First-principles data

r2SCAN run on Hf1 N4 Sc5 (C2/m) finished: bulk modulus B = 152 GPa
r²SCAN+rVV10 run on Sr4CaO5 (I4/m), (001) surface finished: ionisation energy = 3.8 eV
r²SCAN+D4 run on Nb1 S1 Se1 (P-3m1) (remark: the magnetic order is undecided) finished: maximum on-site magnetic moment = 0.45 μB, magnetisation μ0M = 0.15 T, absolute spin polarisation at the Fermi level = 66 %, energy of the lowest non-ferromagnetic order relative to the ferromagnetic state = 1 meV per magnetic atom
r²SCAN+rVV10 run on Sn3 Ti5 (P63/mcm) finished: net magnetization = 0.0 Bohr magnetons per atom
PBEsol run on YTi7Nb8C16 (P-1) finished: bulk modulus B = 280 GPa
r2SCAN run on Al1 F4 Rb1 (Pmmn) finished: bulk modulus B = 50 GPa
HSE06 run on Ca1 O6 V3 (Immm) finished: theoretical energy band gap = 1.4 eV
r2SCAN run on orthorhombic PtSi (Pnma) finished: elongation of the equilibrium crystal habit = 1.07, Wulff shape flatness = 1.12, fraction of the Wulff shape covered by the predominant {hkl} family = 25 %, mean surface energy of the equilibrium morphology = 1.341 J/m^2, formation energy ΔEf for a 5 nm crystallite = -0.530 eV per atom, equilibrium crystal shape (ECS) sphericity Ψ = 0.95